{"formula": "amorphous In-Ga oxide (In:Ga = 3:1)", "case": "O atom (bonded to 4 In at 2.08 to 2.25 Å), defect-free, quenched sample 5", "xc": "r2SCAN with semicore states", "remark": "such values missed their lab check; a learned potential made the glass; the sign means little, as η is near 1", "¹⁷O quadrupole coupling C_Q (eQV_zz/h) [MHz]": 2.24}
{"formula": "a-InGaO (In:Ga = 1:2)", "case": "O atom (bonded to 2 In and 2 Ga at 1.84 to 2.38 Å), defect-free, quenched sample 8", "xc": "r2SCAN with semicore states", "remark": "such values missed their lab check; a learned potential made the glass", "¹⁷O quadrupole coupling C_Q (eQV_zz/h) [MHz]": 3.60}
{"formula": "a-InZnO (In:Zn = 2:1)", "case": "O atom (bonded to 3 In and 1 Zn at 2.12 to 2.27 Å), defect-free, quenched sample 7", "xc": "LAK on r2SCAN geometries", "remark": "such values missed their lab check; a learned potential made the glass", "¹⁷O quadrupole coupling C_Q (eQV_zz/h) [MHz]": -2.61}
{"formula": "a-InGaO (In:Ga = 2:1)", "case": "O atom (bonded to 2 In and 2 Ga at 1.92 to 2.52 Å), defect-free, quenched sample 6", "xc": "LAK on r2SCAN geometries", "remark": "such values missed their lab check; a learned potential made the glass", "¹⁷O quadrupole coupling C_Q (eQV_zz/h) [MHz]": 2.86}
{"formula": "a-GaZnO (Ga:Zn = 1:2)", "case": "O atom (bonded to 2 Ga and 1 Zn; 3.06 Å from the defect) (the higher in coupling of 2 such) at interstitial H (charge +1; as a hydroxyl; nearest metals Zn at 2.4 Å, Zn at 2.5 Å, Ga at 2.6 Å, Zn at 2.7 Å and Ga at 3.4 Å)", "xc": "LAK on r2SCAN geometries", "remark": "such values missed their lab check; a learned potential made the glass; includes a lasting rearrangement of the glass", "¹⁷O quadrupole coupling C_Q (eQV_zz/h) [MHz]": 5.85}
{"formula": "amorphous In-Ga-Zn-O (In:Ga:Zn = 1:4:1)", "case": "O atom (bonded to 2 Ga and 1 Zn; 2.70 Å from the defect) at an O vacancy holding one H (charge -1; as H on metal; the missing O was bonded to 2 Ga and 1 Zn; nearest metals Ga at 1.3 Å, Ga at 1.7 Å, Zn at 2.1 Å, Ga at 3.0 Å and Ga at 3.5 Å)", "xc": "LAK on r2SCAN geometries", "remark": "such values missed their lab check; a learned potential made the glass; metals trap two of the electrons, and in HSE06 such forms are almost never as stable as charge +1", "¹⁷O quadrupole coupling C_Q (eQV_zz/h) [MHz]": 3.21}
{"formula": "amorphous In-Ga-Zn-O (In:Ga:Zn = 1:2:1)", "case": "O atom (bonded to 1 In and 2 Ga; 2.96 Å from the defect) at an O vacancy holding one H (charge -1; as H on metal; the missing O was bonded to 1 In and 2 Ga; nearest metals Ga at 1.9 Å, Ga at 1.9 Å, Zn at 3.0 Å, Ga at 3.1 Å and Ga at 3.2 Å)", "xc": "HSE06 on r2SCAN geometries", "remark": "such values missed their lab check; a learned potential made the glass; it may ionize in a larger cell; metals trap two of the electrons, and in HSE06 such forms are almost never as stable as charge +1; includes a lasting rearrangement of the glass", "¹⁷O quadrupole coupling C_Q (eQV_zz/h) [MHz]": 6.30}
{"formula": "a-InGaO (In:Ga = 1:5)", "case": "O atom (bonded to 2 In and 1 Ga; to 2 In and 2 Ga without the defect; 2.35 Å from the defect) at an O vacancy holding one H (charge -1; as H on metal; the missing O was bonded to 3 Ga; nearest metals Ga at 2.0 Å, Ga at 2.2 Å, Ga at 2.2 Å, Ga at 3.4 Å and In at 3.5 Å)", "xc": "r2SCAN", "remark": "such values missed their lab check; a learned potential made the glass; it may ionize in a larger cell; metals trap two of the electrons, and in HSE06 such forms are almost never as stable as charge +1", "¹⁷O quadrupole coupling C_Q (eQV_zz/h) [MHz]": -5.15, "η (EFG)": 0.41}
{"formula": "glassy Ga2O3", "case": "O atom (bonded to 3 Ga at 1.86 to 1.91 Å), defect-free, quenched sample 7", "xc": "LAK on r2SCAN geometries", "remark": "such values missed their lab check; a learned potential made the glass", "¹⁷O quadrupole coupling C_Q (eQV_zz/h) [MHz]": 7.08}
{"formula": "amorphous In-Ga-Zn-O (In:Ga:Zn = 2:3:1)", "case": "O atom (bonded to 3 In and 1 Zn at 2.04 to 2.31 Å), defect-free, quenched sample 4", "xc": "r2SCAN with semicore states", "remark": "such values missed their lab check; a learned potential made the glass", "¹⁷O quadrupole coupling C_Q (eQV_zz/h) [MHz]": -3.85}
{"formula": "amorphous In-Ga-Zn-O (In:Ga:Zn = 10:1:1)", "case": "O atom (bonded to 4 In; 3.48 Å from the defect) at interstitial H (charge +1; as a hydroxyl; nearest metals In at 2.7 Å, In at 2.7 Å, In at 2.7 Å, In at 3.2 Å and In at 3.2 Å)", "xc": "LAK on r2SCAN geometries", "remark": "such values missed their lab check; a learned potential made the glass; the structure isn't a minimum in HSE06", "¹⁷O quadrupole coupling C_Q (eQV_zz/h) [MHz]": 2.36}
{"formula": "a-GaZnO (Ga:Zn = 1:1)", "case": "O atom (bonded to 1 Ga and 3 Zn at 1.85 to 2.12 Å), defect-free, quenched sample 8", "xc": "LAK on r2SCAN geometries", "remark": "such values missed their lab check; a learned potential made the glass; the sign means little, as η is near 1", "¹⁷O quadrupole coupling C_Q (eQV_zz/h) [MHz]": -2.55}